| Compound | Space group | Case | Theory | Result |
|---|---|---|---|---|
| Cd3Zn12RuSe16 | No. 121 | - | DFT-r2SCAN | enthalpy of formation -0.7 eV atom⁻¹ |
| MgZn2Se3 | No. 9 | (010) facet, against: ZnSe | r2SCAN+rVV10 | semilocal IP 6.16 eV; depth of the conduction band minimum below the vacuum level in semilocal DFT 3.85 eV |